Calculated properties

Hf3Ti5Si8 (Pm), Ga substituting for Si (site 4 of 8), 1 in 16 by r²SCAN → substitution energy 0.51 eV
Ba2LaTaO6 (R-3), Au substituting for Ta, 1 in 4 by SevenNet-l3i5 (machine-learned potential) → substitution energy 10.81 eV
AlB2 (P6/mmm), Ti substituting for Al, 1 in 24 by r²SCAN (remark: doubtful) → substitution energy -2.85 eV
AlGaSc (P-6m2), gallium-site zinc, 1 in 12 by r²SCAN → substitution energy 0.12 eV
CoCu2La8 (C2/m), copper-site nickel, 1 in 6 by MACE-MPA-0 (machine-learned potential) → substitution energy -0.42 eV
Ag5Sc (P4/mmm), silver-site zinc (next to 9 Ag and 1 Sc), 1 in 20 by r2SCAN+SOC (remark: doubtful: it includes the strain energy of another functional's geometry) → substitution energy -0.07 eV
Ag3Al2La (P6/mmm), aluminum-site silicon, 1 in 12 by r²SCAN → substitution energy 0.49 eV
2H-niobium diselenide, selenium-site antimony, 1 in 36 by r2SCAN+D3(BJ) → substitution energy 1.95 eV
BaCa2MgO8Si2 (P-3), calcium-site sodium, 1 in 6 by PBEsol+D3(BJ) (remark: doubtful: it includes the strain energy of another functional's geometry) → substitution energy 4.99 eV
Ge4Ni3PdSr2 (C222), germanium-site arsenic (site 1 of 3), 1 in 12 by GGA-PBEsol → substitution energy -0.32 eV
MgSc4Y (P4/mmm), yttrium-site lanthanum, 1 in 4 by HSE (remark: doubtful: it includes the strain energy of another functional's geometry) → substitution energy 0.03 eV
α-silicon nitride (P31c), silicon-site palladium (site 1 of 2), 1 in 12 by r2SCAN+D3(BJ)-ATM (remark: doubtful: it includes the strain energy of another functional's geometry) → substitution energy 8.44 eV